Formula  Space group  System  Functional  Near-Fermi-level density of states (DOS, window half-width ≈ 0.4 eV) [states/eV per atom]
TiNiAl4  No. 38  neutral Al_Ni, 36-atom cell  PBEsol  0.430